Simulation summary

ytterbium magnesium cadmium phosphide (YbMgCdP2) (P3m1, no. 156) was studied in r2SCAN meta-GGA, where its hole effective mass in the ab plane equals 3.2 mₑ and its hole effective mass along the c axis equals 5.9 mₑ.
aluminum telluride (Al2Te5) (Cmc21, no. 36) was studied in r2SCAN+rVV10, where its Al 3p electron count per atom (filled states) equals 1.8, its Te 5s electron count per atom (filled states) equals 1.8, its occupied Te 5s band centre relative to the VBM equals -10.88 eV, its Te 5p electron count per atom (filled states) equals 4.2 and its occupied Te 5p band centre relative to the VBM equals -2.60 eV.
Within r2SCAN meta-GGA, yttrium actinium fluoride (YAcF6) (P42/m, no. 84) is found to have a formation energy from the elements of -4.43 eV per atom.
Within r2SCAN meta-GGA, the 121Sb Mössbauer resonance in AuPSb2 (Cm, no. 8) is found to have a mean isomer shift δ with respect to InSb of -2.55 mm/s.